Simulation summary

According to DFT-HSE06, PtAg3 (I4/mmm) (on the lattice of PtZn3) has a calculated electronic band gap of 0.0 eV. According to DFT-PBEsol, CoO (F-43m) (spins tetrahedral) has a mean nearest-neighbour (NN) spacing of 1.884 Å. According to DFT-PBEsol, Li3PSe4 (Pmn21) (-2.4% biaxial strain in the (010) plane, other dimensions held) (remark: doubtful) has an electron band mass of 0.59 m_e. According to DFT-r2SCAN, Li2O6SiW (R-3) (ordering with R-3 symmetry, 100% of pairs unlike) has an electron band mass of 1.29 m_e. At the DFT-PBEsol level, the radium molybdenum fluoride RaMoF6 (R-3m) (+2% (11-20) biaxial strain, out-of-plane dimension fixed) shows a magnetization M of 0.2 μ_B/atom. At the optPBE-vdW level, NbSeTe (P1) shows a density of states within about 0.4 eV of the Fermi energy of 0.601 states/eV per atom. According to DFT-r2SCAN, the Co-Ag-Cu compound Co2AgCu (Cm) has a density of states within about 0.4 eV of the Fermi energy of 0.598 states/eV per atom, a DOS spin polarization near EF of -52.49 %, a largest on-site spin moment of 1.947 μ_B and an E − E(P4mm ordering) of 7.357 meV per atom. At the evGW0@r²SCAN level, AsBGaP (R3m) (+2.4% (0001) biaxial strain, out-of-plane dimension fixed) shows a calculated electronic band gap of 1.7 eV. At the r²SCAN+D3(BJ) level, S2Se4W3 (P3m1) (ε_[11-20] = +1.5%, uniaxial) shows an electron band mass of 0.40 m_e. According to DFT-HSE06, the vanadium molybdenum carbide V3MoC4 (P4/mmm) (using the V3CrC4 cell parameters) has a B0 of 456 GPa. According to MACE-MPA-0+D3(BJ) (machine-learned potential), the barium strontium bismuth oxide BaSr2Bi2O6 (I4/mmm) has a minimum optical phonon frequency ω_min at the Γ point (imaginary modes negative) of -80.99 1/cm. At the SevenNet-0 (machine-learned potential) level, a free-standing 2D crystal of B2NSb (remark: doubtful: it relaxed to a cell whose proportions differ from the given one's by over 8%) shows a minimum optical phonon frequency ω_min at the Γ point (imaginary modes negative) of -607.2 1/cm.